Simulation summary

According to ωB97X-D3(BJ), gaseous IrHF3 (name: trifluorohydridoiridium) has a max. bond angle F-Ir-H of 96 degrees.